| crystal | space group | case | functional | remark | result |
|---|---|---|---|---|---|
| ordered Y3GeTe1.5Se0.5 | C2 | - | DFT (PBEsol) | - | atomic volume 26.2 Å^3/atom |
| Ag3VTe4 | P-43m | +2% equibiaxial strain in (110), other strain components zero | hybrid DFT (HSE06) | without LO-TO splitting | highest-frequency Γ mode without LO–TO splitting 270 cm⁻¹ |
| Cs2KMoBr3F3 | Fmm2 | - | hybrid DFT (HSE06) | - | mean shortest distance from F to any other atom 2.035 angstrom |
| Sc2GaAlN4 | P2/m | +1% uniaxial strain along [100] | evGW@r2SCAN | - | calculated min. direct gap 2.765 eV |
| ordered Hf3Mo0.5W0.5Co2 | I4/mmm | - | hybrid DFT (HSE06) | - | atomic volume 16.5 Å^3/atom |
| Ga4PN3 | R3m | - | PET-MAD-S 1.6 (machine-learned potential) | - | enthalpy of formation -0.44 eV per atom |
| ordered Sc0.5Ga0.5N | R-3m | - | hybrid DFT (HSE06) | - | calculated min. direct gap 4.285 eV |
| Cs2AuScH6 | Cm | - | DFT (PBEsol) | - | hole effective mass mh* harmonically averaged over directions 2.388 m0 |
| TaNbVN3 | P-6 | - | RPA@r2SCAN | - | enthalpy of formation -1.11 eV per atom |
| LaMo2Si2C | P4/mmm | - | DFT (r2SCAN) | - | a 4.236 angstrom; cell parameter along the c axis 5.479 angstrom; mass per unit volume 6.738 g cm⁻³; average nearest-neighbor distance 2.338 angstrom |
| Pb4Si3C | P3m1 | - | DFT (PBEsol) | - | wavenumber of the lowest-lying optical phonon at the Brillouin zone centre (negative if imaginary) 25.42 cm⁻¹ |
| CrPdFe4 | F-43m | - | DFT (PBEsol) | doubtful | bulk modulus K 184 GPa |
| InGa2PSb2 | Cm | - | PET-OMat-S (machine-learned potential) | - | atomic volume 29.0 Å^3/atom |
| Sc2Si | P6_3/mmc | - | SevenNet-l3i5 (machine-learned potential) | without LO-TO splitting | highest-frequency Γ mode without LO–TO splitting 315 cm⁻¹ |
| Hf2AlN3 | Immm | - | DFT (PBEsol) | - | enthalpy of formation -1.54 eV per atom |
| CaMg2P2 | P-3m1 | uniaxial [0001] strain of -1.2% | PET-OMat-S (machine-learned potential) | - | wavenumber of the lowest-lying optical phonon at the Brillouin zone centre (negative if imaginary) 161.0 cm⁻¹; average lattice thermal conductivity at 300 K 6.839 W/(m·K); lattice contribution to the thermal conductivity normal to the c axis at 300 K 6.983 W/(m·K); c-axis component of the lattice thermal conductivity tensor at 300 K 6.550 W/(m·K); average κL at 300 K (isotopically pure) 6.984 W/(m·K) |
| BaPdBi2 | Cmcm | - | DFT (PBEsol) | - | bulk modulus K 55 GPa |
| ordered Ga0.4Al0.6Bi | I-4m2 | - | PET-OMat-S+D3(BJ) (machine-learned potential) | - | elastic constant C44 27.57 GPa; Poisson's ratio from the Hill-averaged bulk and shear moduli 0.287; longitudinal sound velocity vl (polycrystalline) 3.258 km/s; speed of sound (shear waves, polycrystal) 1.779 km/s; Debye temperature (elastic) 185.4 K |
| ordered Ga0.75Al0.25Sb0.75As0.25 | Cm | - | r2SCAN-L | - | electron effective mass 0.14 m0 |
| MnSbO2I | P2_1/m | - | DFT-LDA | not the ground state; doubtful: it includes the strain energy of another functional's geometry | enthalpy of formation -1.23 eV per atom |
| NaTlSSe | I2_12_12_1 | - | DFT-LDA | - | calculated min. direct gap 0.778 eV |
| ZrNb3C4 | Pm-3m | - | DFT-LDA | - | enthalpy of formation -0.70 eV per atom |
| YZnSn2 | P4/nmm | - | MACE-MPA-0 (machine-learned potential) | without LO-TO splitting | highest-frequency Γ mode without LO–TO splitting 169 cm⁻¹ |
| Hf2Pb2CGe3 | Pmm2 | - | MS2 | - | D(E) averaged from about 0.2 eV below to about 0.2 eV above EF 0.587 states/eV per atom |
| Rb2GeSeTe | P2_1/m | - | SCAN+rVV10 | doubtful: it includes the strain energy of another functional's geometry | enthalpy of formation -0.83 eV per atom |
| ordered ZrSe0.75S1.25 | Cm | using the Nb4Se3S5 cell parameters | HSE06+D3(BJ) | - | D(E) averaged from about 0.4 eV below to about 0.4 eV above EF 0.131 states/eV per atom |
| ordered Ba0.5Sr0.5HfO3 | R3 | under 5 GPa | DFT (PBEsol) | - | low-frequency dielectric constant 12.6 |
| Ca2PN3 | Cmc2_1 | - | DFT (r2SCAN) | doubtful | electron effective mass 0.81 m0 |
| TiTa2Al2 | P4/mbm | - | DFT (PBEsol) | without LO-TO splitting | highest-frequency Γ mode without LO–TO splitting 476 cm⁻¹ |
| Ag2Cu2TiTe4 | I-42m | +1.5% biaxial strain in the (001) plane | PET-MAD-S 1.6 (machine-learned potential) | - | wavenumber of the lowest-lying optical phonon at the Brillouin zone centre (negative if imaginary) 45.57 cm⁻¹ |
| ordered LaIn0.5Ga1.5Al2 | Amm2 | uniaxial [001] strain of +0.8% | PBEsol+SOC | - | D(E) averaged from about 0.2 eV below to about 0.2 eV above EF 0.515 states/eV per atom |
| WPd3 | I4/mmm | - | WC+SOC | - | D(E) averaged from about 0.2 eV below to about 0.2 eV above EF 0.664 states/eV per atom; average Fermi velocity 3.694 10⁵ m/s |